Computed values

The B_C–V_Si pair in 4H-silicon carbide (on the hexagonal site of Si and the quasi-cubic site of C, magnetic moment 1 μB at charge +2 and 0 μB at charge +1, metastable configuration at charge +1) was studied in DFT (r2SCAN) (remark: it has rearranged away from the named sites; a lower state was found; one charge is never the lowest (negative U); the same atoms are lower as another defect; such values missed their lab check), where its FWHM at 0 K of the luminescence from electron capture by a centre of charge +2 equals 0.34 eV and its FWHM at 0 K of the luminescence from hole capture by a centre of charge +1 equals 0.32 eV.
Within HSE06 ΔSCF on r²SCAN+rVV10 geometries, a Si atom (in C3H9Si; bonded to 3 C, and to O of the surface) of reacted SiMe3Cl (split into C3H9Si (on O) and Cl (on Al)) on (0001) face of alpha-phase Al₂O₃, hydroxylated to 5.1 terminally bound and 5.1 bridge-bonded OH per nm² (coverage = 0.73/nm2) (remark: its lab check passed, but had no case like this; other products may be lower) is found to have a Si 2p3/2 binding energy (referenced to the vacuum level of the adsorbate-free surface, calibrated to one measured line) of 107.49 eV.
The S_O–Zn_Ga pair in β-gallium oxide (charge 0, spin 1/2, on the Ga site with 4 O at a mean 1.84 Å and the O site with 3 Ga at a mean 1.91 Å, about Cs symmetry, nucleus: Ga with 4 O at 1.83 to 1.88 Å, 3.21 Å from the atom with the most spin, mean of 2 alike) was studied in hybrid DFT (HSE06) (remark: this charge is never the stable one; the isotropic part lacks core polarization), where its ⁶⁹Ga isotropic hyperfine coupling equals -13.2 MHz and its axial hyperfine coupling constant b of ⁶⁹Ga (with A∥ = a + 2b) equals 0.32 MHz.
Within r²SCAN+rVV10, a near-interfacial O vacancy in the am-Al₂O₃/SnO(001) heterostructure (6.0 Å into the amorphous Al2O3 from interface 1, total charge 0, reaction: the O vacancy + H2 → 2 H on its cations) (remark: one path at one site in one model; only H's modes are counted; not checked against measurements) is found to have a zero-point energy of the transition state minus that of the reactant state, with hydrogen of 0.011 eV, a ΔZPE of the forward barrier for D of 0.008 eV, a ΔE_ZPE,rev (H) of -0.054 eV, a ZPE correction to the reverse activation energy (D) of -0.038 eV, a ΔZPE of reaction for H of 0.065 eV and a difference in zero-point energy between products and reactants, with deuterium of 0.046 eV.
V_O near the a-La₂O₃/a-SiO₂ interface (z = 5.8 Å into a-SiO₂ (z = 0 at interface 2), bonding neighbors: 2 Si) was studied in hybrid DFT (HSE06) (remark: one site in one model; a metastable level; includes a wider rearrangement of the stack; not converged with the cell's size; an unsure charge correction; this method missed its lab check; includes rebonding), where its energy of the vertical +1 → +2 charge transition level measured from the valence band edge of amorphous La₂O₃ equals 0.12 eV, its E(q = +2, geometry of q = +1) − E(q = +2, relaxed geometry) equals 4.42 eV and its mass-weighted structural difference between the equilibrium geometries in charge states +2 and +1 equals 29.3 amu^½ Å.
Within RPBE, Ni segregated to the coincidence interface between Mo(110) and TiN(001) (Γ = 1/0.84 atoms/nm², 12:10 interface supercell, twisted by 26.2°, TiN lattice strained -1.9% and -4.1%) (remark: the same calculation in r2SCAN missed its lab check; an idealized interface, with no sites tried inside the TiN; the fracture surfaces are metastable) is found to have a Rice-Wang change in work of separation per solute atom, solute on the TiN fracture surface (negative if embrittling) of 2.93 eV.
Within DFT (r2SCAN), one N atom captured by the P monovacancy in hexagonal MoP (molybdenum phosphide) (P6̄m2) (N coordinated by 6 Mo) is found to have a ħω_min of the three N normal modes (frozen host) of 22 meV, a N vibrational energy ħω (middle of three modes, frozen host lattice) of 46 meV and a highest N vibrational frequency ħω in the rigid-lattice approximation of 46 meV.
Within DFT (r2SCAN), In on Hf's site next to Ti on Hf's site in monoclinic HfO2 (P21/c) (in its lowest form at each charge) (remark: the pair may not be bound; the supercell may bias an open shell's anisotropy; not checked against measurements) is found to have a minimum principal component of the elastic dipole tensor, charge state -2, Fermi level at the valence band maximum (positive for expansion) of -0.8 eV, a middle principal elastic dipole moment at charge -2, Fermi level at VBM (sign convention: positive expands the crystal) of 2.5 eV and a largest principal value of the elastic dipole tensor in charge state -2 with the Fermi level at the VBM (positive for lattice expansion) of 9.1 eV.